Q: What does PBEsol+DMFT give for CrCo5As (P4/mmm)?
A: The maximum dynamically screened moment of a d shell in the paramagnetic state is 0.387 Bohr magnetons and the largest instantaneous d-shell moment m_inst is 2.031 Bohr magnetons.

Task: estimate the PBEsol+DMFT result for Cu2Bi5O12 (C2/m).
Answer: maximum dynamically screened moment of a d shell in the paramagnetic state 0.528 Bohr magnetons and largest instantaneous d-shell moment m_inst 0.934 Bohr magnetons